Calculated properties

D019 WIr3, point defect Nb(W), 1 in 6
functional: vdW-DF-cx
DOS near E_F (about ±0.4 eV): 0.523 states/eV per atom

GaI2 (gallium(II) iodide) in C2, No. 5, (100)-oriented surface, 16.5 Å film
functional: HSE06
IP: 6.95 eV

Ti12AgZn3 in P4/mmm, Sn substituting for Zn (site 2 of 2), 1 in 6
functional: SevenNet-l3i5 (machine-learned potential)
energy of substitution: -0.70 eV

MnFe4PtNi2 in Cm, No. 8
functional: PET-OMat-S (machine-learned potential)
formation energy per atom: -0.01 eV per atom

In3GaSe3S in Pmc21, No. 26, nanosheet, 1 layer
functional: HSE06+D3
remark: doubtful
IP: 6.55 eV

CsRb4I5 in R-3m, No. 166, (11-20)-oriented surface, 5.2 Å film
functional: PBEsol
electron affinity: 1.67 eV

WCrMn4 in F-43m, No. 216, point defect Fe(W), 1 in 4
functional: SevenNet-l3i5 (machine-learned potential)
energy of substitution: 0.93 eV

CaGeSeO6 in P312, No. 149, (11-20)-oriented surface, 7.3 Å film
functional: r2SCAN
E_surf: 1.14 J m⁻²

WMoS3Se in Cm, No. 8, point defect Mo(i)^{0}, 36-atom cell, from the pure elements
functional: HSE06+D3(BJ)
remark: doubtful: it includes the strain energy of another functional's geometry
formation energy: 3.60 eV

Pb6Te3SeBr4 in P1, No. 1
functional: HSE06
remark: doubtful: it includes the strain energy of another functional's geometry
mixing energy relative to Pb3Te2Br2 and Pb3Se2Br2 in the C2/m structure: 4.000 meV atom⁻¹

NaLiSeO4 in I-4, No. 82
functional: HSE06
unit cell dimension a: 5.241 angstrom
cell length c: 7.665 angstrom
mass density: 2.727 g/cc
mean nearest-neighbour distance: 1.791 angstrom
shortest nearest-neighbor distance: 1.642 angstrom

SnGe2Si3N8 in Cc, No. 9
functional: HSE06
remark: doubtful
hole conductivity effective mass (directional harmonic mean): 1.312 mₑ